At the r2SCAN+D4 level, rhombohedral BiScTe3 (R3m) shows a shear modulus of elasticity of 19 GPa and a Young's modulus of 47 GPa.
At the DFT-r2SCAN level, the cubic La3Ni3Sb4(411) surface (I-43d) (NSP calculation) shows a surface energy σ of 0.95 J m⁻².
According to r2SCANh, monoclinic ZrMo2O8 (C2/c) has a theoretical band gap of 4.18 eV.
According to DFT-r2SCAN, the tetragonal TmAgTe2(100) surface (P-421m) has a r2SCAN-calculated energy of nondissociative adsorption of H2 of -0.21 eV.
According to DFT-r2SCAN, orthorhombic ErCo2In (Pmma) (remark: 4f moments left out; the magnetic order is undecided) has a largest atom-resolved magnetic moment of 1.89 Bohr magnetons, a saturation magnetic polarisation J_s of 0.00 T, an unsigned degree of spin polarisation at E_F of 0.00 % and an energy of the lowest non-ferromagnetic order relative to the ferromagnetic state of -2 meV per magnetic atom.
At the r2SCAN+rVV10 level, the CsCl-type ScAl(211) surface shows a work function of 3.52 eV.
According to r2SCAN+rVV10, the rhombohedral Ca3Bi2Se6(0001) surface (R-3m) has a surface energy σ of 0.14 J m⁻².
At the DFT-r2SCAN level, orthorhombic Sc11Ga20MoO48 (F222) shows a ΔE_f of -2.62 eV/atom.
At the DFT-r2SCAN level, V5C4 (C2/m) shows a ΔE_f of -0.62 eV/atom.
According to DFT-r2SCAN, cubic MgHf3 (Pm-3m) has a lowest energy change on exchanging the positions of two dissimilar atoms of 0.27 eV.
According to DFT-r2SCAN, the (110) surface of Fe2Al3Si (P4mm) has a work function of 4.52 eV.
At the GW (G0W0@HSE06) level, rhombohedral Zn2Al2O5 (R3m) (start: HSE06) shows a theoretical band gap of 5.22 eV.
According to DFT-r2SCAN, the orthorhombic Li2Mg6Al(011) surface (Fmmm) has a surface energy σ of 0.77 J m⁻².
According to DFT-r2SCAN, Be15Sn16CP32 (P-4) has a calculated density of 4.00 g/cc, a decomposition energy (negative if stable) of 71 meV/atom, a cohesive energy of 3.72 eV/atom and a DOS at E_F of 0.09 per eV per atom.
At the the study of doping limits (r2SCAN, against HSE06's band edges) level, cuspidine-type Nd4Ga2O9 shows an n-type Fermi-level pinning position below the conduction band edge of 1.02 eV and a p-type Fermi-level pinning energy above the valence-band maximum of 1.30 eV.
According to r2SCAN+rVV10, orthorhombic La2Ni2Cu (Immm) has a total magnetic moment per atom of 0.00 μ_B/atom.